DFT results

## TiVWCo9 intermetallic (R3m), (11-20) plane strained biaxially by -3.6%, remaining dimensions unchanged
PBEsol results
calculated E_g: 0.00 eV